MS-B86bl run on ordered Cd0.5Hg0.5Te (space group P3m1, #156), bismuth incorporated on the tellurium sublattice (Bi(Te)) (site 4 of 6), 1 out of 24 (remark: doubtful: the moment doesn't fit the electron count, so bands are partly filled on this k-mesh) finished: calculated energy gap between occupied and unoccupied states = 0.000 eV
HISS run on B1 ScP finished: DOS near EF (about ±0.4 eV) = 0.056 states/eV per atom
GGA-PBEsol run on Co4RhNb (space group F-43m, #216), zinc incorporated on the cobalt sublattice (Zn(Co)), 1 out of 16 finished: DOS near EF (about ±0.4 eV) = 1.276 states/eV per atom, spin polarization ratio near the Fermi energy = -49.53 %, cell spin magnetic moment = 19.94 μ_B, largest local spin magnetic moment μ_spin = 1.382 μ_B
r²SCAN run on MoUC2(0 0 1) surface (space group Pnma, #62), film 11.0 angstroms in thickness finished: WF = 4.80 eV
GGA-PBEsol run on Zn2Rh2Ba(1 0 0) surface (space group I4/mmm, #139), film 6.7 angstroms in thickness finished: DOS near EF (about ±0.2 eV) = 0.726 states/eV per atom
r²SCAN run on Al6GaAs6Sb (space group Cm, #8) finished: lattice constant a = 17.71 Å, length of lattice vector b = 4.066 Å, c lattice constant = 9.952 Å
r²SCAN run on Ga3In3N5As (space group Cm, #8) finished: mean nearest-neighbour (NN) distance of gallium for a coordination number of 3 = 2.048 Å
r²SCAN run on Pt2Ge (space group I4/mmm, #139), bismuth incorporated on the germanium sublattice (Bi(Ge)), 1 out of 8 finished: ΔE_sub = 1.78 eV
HSE06 run on NbTi2C2N (space group I4mm, #107), neutral titanium vacancy (V(Ti)) (next to 2 C and 4 N), 30-atom cell, chemical potentials of the pure elements (remark: doubtful: it includes the strain energy of another functional's geometry) finished: defect formation enthalpy ΔHf = 4.48 eV
HSE06 run on orthorhombic LuFeO3 (space group Pnma) finished: net magnetic moment μ = 1.00 μB per atom [lab value: saturation moment per atom 0.0108 μB (orthoferrite, in a saturating field, weak ferromagnetic moment of canted antiferromagnet)]
vdW-DF-cx run on TaTi3Ge2Si6 (space group C222, #21) finished: DOS near EF (about ±0.4 eV) = 0.291 states/eV per atom
r²SCAN run on SnCdO3(0 1 0) surface (space group P21/m, #11), film 8.1 angstroms in thickness finished: E_vac − E_VBM = 6.03 eV
r²SCAN+D3(BJ) run on Mo2Nb2O11 (space group R-3m, #166), nanosheet, 2 ML finished: cleavage energy Ecl = 0.52 J/m2
r²SCAN+D3(BJ) run on AuIn3Sn2S8 (space group R3m, #160), neutral tin vacancy (V(Sn)) (4-fold site), 28-atom cell, chemical potentials of the pure elements finished: defect formation enthalpy ΔHf = 0.65 eV
HISS run on ZnPbTe2, neutral zinc vacancy (V(Zn)) in a sheet, 36-atom host supercell (remark: doubtful) finished: conduction band minimum below the vacuum level = 6.02 eV
GGA-PBEsol run on Al3AgY4(1 1 0) surface (space group P4/mmm, #123), film 12.6 angstroms in thickness finished: DOS near EF (about ±0.2 eV) = 0.711 states/eV per atom
HSE06 run on WNb3S8 (space group Cm, #8), neutral sulfur vacancy (V(S)) (site 7 of 8), 36-atom cell, chemical potentials of the pure elements (remark: doubtful: it includes the strain energy of another functional's geometry) finished: defect formation enthalpy ΔHf = 1.88 eV
rev-vdW-DF2 run on MoTi3C4(11-20) surface (space group R-3m, #166), film 4.6 angstroms in thickness finished: WF = 4.24 eV
rev-vdW-DF2 run on SnZrSe4 (space group P2/c, #13), nanosheet, thickness 1 layer finished: E_vac − E_VBM = 6.13 eV
r²SCAN run on LaYAgAl (space group P4mm) finished: ΔHf = -0.38 eV/atom
HSE06 run on TaAs (space group I41md, #109), silver incorporated on the tantalum sublattice (Ag(Ta)), 1 out of 18 finished: calculated energy gap between occupied and unoccupied states = 0.000 eV
GGA-PBEsol run on Mn2ErSi2 (space group I4/mmm, #139) finished: calculated energy band gap = 0.00 eV
r²SCAN run on TlCo2Se2(1 0 1) surface (space group I4/mmm, #139), film 3.6 angstroms in thickness (remark: doubtful) finished: WF = 4.65 eV
MN12-SX run on TlSe-type In0.5Ga0.5Se (space group I4/mcm, #140) finished: DOS near EF (about ±0.4 eV) = 0.118 states/eV per atom
r²SCAN run on SnAuAg(1 1 0) surface (space group F-43m, #216), film 9.0 angstroms in thickness (remark: doubtful) finished: DOS near EF (about ±0.2 eV) = 0.276 states/eV per atom
PET-OMAD-S (machine-learned potential) run on NbTa2P3(10-10) surface (space group R32, #155), film 8.2 angstroms in thickness finished: surface energy per unit area = 2.55 J/m2
GGA-PBEsol run on Al3GaSc2N6 (space group P3m1, #156), arsenic incorporated on the nitrogen sublattice (As(N)) (site 5 of 6), 1 out of 24 (remark: doubtful) finished: ΔE_sub = 6.04 eV
DD-PBE0 run on Ca5SrS6 (space group C2/m, #12) finished: calculated largest energy gap near the Fermi level = 3.949 eV, calculated energy gap between occupied and unoccupied states = 3.949 eV
optB86b-vdW run on ordered In0.75Ga0.25Se0.5S0.5 (space group Cm, #8), neutral indium vacancy (V(In)) (next to 1 In, 2 S and 1 Se), 24-atom host supercell (remark: doubtful) finished: calculated largest energy gap near the Fermi level = 0.550 eV
HSE06 run on MnMoAs, slab cut parallel to the (110) plane, ca. 8 Å thick, in the ordered crystal's own setting, outermost Mn sites occupied by Ti finished: WF = 3.50 eV
r²SCAN run on BaO8Cl2 (space group Fddd, #70), phosphorus incorporated on the oxygen sublattice (P(O)) (2-fold site), 1 out of 32 finished: cell spin magnetic moment = 1 μ_B, largest local spin magnetic moment μ_spin = 0.369 μ_B
OFR2 run on TiNbCAs (space group P-3m1) finished: DOS near EF (about ±0.4 eV) = 0.291 states/eV per atom